Within DFT-HSE06, an interstitial N2 molecule in amorphous In-Ga-Zn oxide (In:Ga:Zn = 2:1:3) (remark: a learned potential made the glass; not checked against measurements; a lower hop is often missed; one hop doesn't show how mobile it is) is found to have a standard deviation of the lowest single-hop N2 migration barrier over void-adjacent sites in charge state 0 of 0.58 eV.